- monoclinic HfO₂ (#14), Ba-Ti pair (Ba_Hf–Ti_Hf), charge -1, spin 1/2, about C1 symmetry, nucleus: O with 1 O at 2.04 Å and 3 Hf at 2.11 to 2.23 Å, with the most spin: PBEsol on HSE06 geometries (remark: this charge is never the stable one) isotropic ¹⁷O hyperfine coupling a -50.2 MHz, axial ¹⁷O hyperfine coupling b (A∥ = a + 2b) -82.2 MHz, quadrupole coupling eQVzz/h of ¹⁷O -6.74 MHz, net spin on the atom (in its Voronoi cell) 0.511 electrons
- corundum (Al₂O₃), Ca-Cu pair (Ca_Al–Cuᵢ), charge -1, spin 1/2, about C3 symmetry, nucleus: O with 4 Al at 1.85 to 1.99 Å, 3.45 Å from the atom with the most spin, mean of 3 alike: PBEsol on HSE06 geometries (remark: this charge is never the stable one) isotropic ¹⁷O hyperfine coupling a -12.7 MHz, axial ¹⁷O hyperfine coupling b (A∥ = a + 2b) -0.34 MHz, quadrupole coupling eQVzz/h of ¹⁷O 2.45 MHz, net spin on the atom (in its Voronoi cell) 0.005 electrons
- monoclinic ZrO2 (P21/c), Cl on O's site next to Sc on Zr's site, charge +1, spin 1/2, on the O site with 3 Zr at a mean 2.09 Å, about C1 symmetry, nucleus: O with 3 Zr at 2.04 to 2.17 Å, 2.65 Å from the atom with the most spin: HSE06 (remark: this charge is never the stable one) isotropic ¹⁷O hyperfine coupling a -9.14 MHz, axial ¹⁷O hyperfine coupling b (A∥ = a + 2b) -8.45 MHz, quadrupole coupling eQVzz/h of ¹⁷O -0.86 MHz, field-gradient asymmetry η 0.53, net spin on the atom (in its Voronoi cell) 0.048 electrons, net s spin on the atom (in its PAW sphere) 0.001 electrons
- ZrHfO₄ (#7), La-H pair (La_Zr–Hᵢ), polar orthorhombic phase, Hf and Zr in alternate (001) planes, charge -1, spin 1/2, about C1 symmetry, nucleus: O with 2 Hf at 2.13 to 2.19 Å and 2 Zr at 2.14 to 2.18 Å, 2.18 Å from the atom with the most spin: DD-PBE0 on HSE06 geometries (remark: this charge is never the stable one) isotropic ¹⁷O hyperfine coupling a -2.16 MHz, axial ¹⁷O hyperfine coupling b (A∥ = a + 2b) -6.42 MHz, quadrupole coupling eQVzz/h of ¹⁷O -0.92 MHz, net spin on the atom (in its Voronoi cell) 0.078 electrons